We ran r2SCAN on the asymmetric 54.0° grain boundary (-2 -11 8)/(-4 -1 2) (Σ63) in CsCl-type RuAl (remark: a lower structure may exist) and found that its excess volume per area is 0.32 Å, its shortest Al-Al distance is 2.49 Å, its shortest Al-Ru distance is 2.35 Å and its shortest Ru-Ru distance is 2.52 Å.
We ran r2SCAN on the asymmetric 51.7° grain boundary (6 -8 5)/(2 0 -1) (Σ25) in L12 Al3Sc and found that its excess volume per area is 0.43 Å, its shortest Al-Al distance is 2.53 Å, its shortest Al-Sc distance is 2.65 Å and its shortest Sc-Sc distance is 3.09 Å.
We ran r2SCAN on the C11b MoSi2 (-3 0 1)/(-5 -1 8) 50° asymmetric grain boundary and found that its excess volume per area is 0.39 Å, its shortest Si-Si distance is 2.33 Å, its shortest Si-Mo distance is 2.41 Å and its shortest Mo-Mo distance is 2.71 Å.
We ran r2SCAN on the asymmetric 24.7° tilt grain boundary about [110], (-6 6 5)/(-7 7 1) in bcc Mo and found that its excess volume per area is 0.25 Å and its shortest Mo-Mo distance is 2.39 Å.
We ran r2SCAN on the asymmetric 48.6° grain boundary (2 -5 0)/(-14 -1 8) (Σ87) in fcc Ir and found that its excess volume per area is 0.41 Å and its shortest Ir-Ir distance is 2.38 Å.